{"compound": "Co4Cu3", "space_group": "R-3m", "method": "r2SCAN", "magnetic moment per atom [μB/atom]": 1.01}
{"compound": "Co3Cu4", "space_group": "R3", "method": "v2-sregTM", "magnetic moment per atom [μB/atom]": 0.70}
{"compound": "PtNi2Cu3(010) surface", "space_group": "Cm", "system": "3.9 Å film", "method": "HSE06", "remark": "doubtful", "magnetic moment per atom [μB/atom]": 0.38}
{"compound": "FePd2Zn(110) surface", "space_group": "P4/mmm", "system": "5.9 Å film", "method": "HSE12s", "magnetic moment per atom [μB/atom]": 0.95}
{"compound": "FePt2Au", "system": "(11-20) film, about 8 Å thick, with Ag for the outermost Au", "method": "HSE06", "magnetic moment per atom [μB/atom]": 1.02}
{"compound": "U2SiGeO8", "space_group": "I-4", "method": "HISS", "magnetic moment per atom [μB/atom]": 0.33}
{"compound": "YIn3Ir4O14", "space_group": "R-3m", "method": "HSE06", "magnetic moment per atom [μB/atom]": 0.09}
{"compound": "L10 NiFe", "space_group": "P4/mmm", "method": "r²SCAN+rVV10", "magnetic moment per atom [μB/atom]": 1.76, "observed": "Fe0.5Ni0.5 (alloy, Fm-3m): saturation moment per atom = 1.56 μB (single crystal, 300 K, disordered, volume magnetization)"}
{"compound": "Pd2Ni", "space_group": "I4/mmm", "method": "PBEsol", "magnetic moment per atom [μB/atom]": 0.51}
{"compound": "hcp nickel(11-20) surface", "system": "7.3 Å film", "method": "PBEsol", "magnetic moment per atom [μB/atom]": 0.72}
{"compound": "Hf3VSe6Te2", "space_group": "Pm", "method": "TASK", "magnetic moment per atom [μB/atom]": 0.11}
{"compound": "Zr2CoS4", "space_group": "Cm", "system": "(010) surface, 3.6 Å film", "method": "HSE06", "magnetic moment per atom [μB/atom]": 0.14}
{"compound": "CrIrGa2(110) surface", "space_group": "Fm-3m", "system": "10.7 Å film", "method": "r2SCAN", "magnetic moment per atom [μB/atom]": 0.87}
{"compound": "Co11Pb4Si", "space_group": "Pm-3m", "method": "LDA", "magnetic moment per atom [μB/atom]": 0.69}
{"compound": "PtNi2(001) surface", "space_group": "I41/amd", "system": "22.0 Å film", "method": "HSE06", "magnetic moment per atom [μB/atom]": 0.80}
{"compound": "CrAl2", "space_group": "I41/amd", "method": "HISS", "magnetic moment per atom [μB/atom]": 1.17}